formula; functional; remark; result
NaBr(100)/GaSb(100), lattice match 2; r2SCAN+rVV10; -; "ideal work of separation 0.362 J m⁻²; smallest cross-interface atomic separation 3.16 Å; interface dipole Δ -0.924 eV"
Ca(110)/cubic ZnS(110); r2SCAN+rVV10; this method failed a lab check: work of separation; ideal work of separation 1.82 J m⁻²
F-43m ZnTe(110) on Fm-3m PbS(110), fit 3; r2SCAN+rVV10; -; "ideal work of separation 0.826 J m⁻²; smallest cross-interface atomic separation 2.33 Å; interface dipole Δ 0.760 eV"
TaS2(0001)/ZrC(100); r2SCAN+rVV10; -; "ideal work of separation 0.969 J m⁻²; smallest cross-interface atomic separation 2.78 Å; Φ(TaS2) − Φ(ZrC) 1.96 eV"
Cu(111)/Cu6Sn5(110); r2SCAN+rVV10; -; "ideal work of separation 2.29 J m⁻²; smallest cross-interface atomic separation 2.31 Å; Φ(Cu) − Φ(Cu6Sn5) 0.523 eV"
ZrN(100)/Fe(110), lattice match 2; r2SCAN+rVV10; -; "ideal work of separation 2.73 J m⁻²; smallest cross-interface atomic separation 2.21 Å; Φ(ZrN) − Φ(Fe) -2.93 eV"
Mg2SiO4(100)/PtS(110); r2SCAN+rVV10; -; "ideal work of separation 1.41 J m⁻²; smallest cross-interface atomic separation 2.21 Å; interface dipole Δ -2.41 eV"
Cr(110) on LiNbO3(11−20) (lithium niobate structure); r2SCAN+rVV10; this method failed a lab check: a work of adhesion's change between two substrates; "ideal work of separation 1.99 J m⁻²; work of adhesion Wad (at most 2γ_metal) 1.99 J m⁻²; Young contact angle θY 111 deg"
VN(100)/WB2(10-12); r2SCAN+rVV10; -; "ideal work of separation 2.87 J m⁻²; smallest cross-interface atomic separation 1.95 Å; Φ(VN) − Φ(WB2) -1.16 eV"
YSb(100)/Zr(10-11); r2SCAN+rVV10; -; "ideal work of separation 2.29 J m⁻²; smallest cross-interface atomic separation 3.01 Å; Φ(YSb) − Φ(Zr) 0.205 eV"
In(101)/MgBr2(0001); r2SCAN+rVV10; this method failed a lab check: work of separation; ideal work of separation 0.228 J m⁻²
ZrS2(0001)/cubic ZrO2(111), lattice match 2; r2SCAN+rVV10; -; "ideal work of separation 0.312 J m⁻²; smallest cross-interface atomic separation 2.91 Å; interface dipole Δ 0.106 eV"